Calculated properties

| formula | symmetry | method | remark | formation energy [eV/atom] |
|---|---|---|---|---|
| Ba₂PdO₂F₂ | I4/mmm | r2SCAN meta-GGA | - | -2.81 |
| KAu₂PO₄ | I4̄2m | revTPSS | doubtful: it includes the strain energy of another functional's geometry | -1.04 |
| Sn₃Zn₂CdSe₃Te₃ | P31m | TM | doubtful: it includes the strain energy of another functional's geometry | -0.35 |
| Zr₈Ir₅RhMn₂ | Cm | HSE06 hybrid DFT | doubtful: it includes the strain energy of another functional's geometry | -0.73 |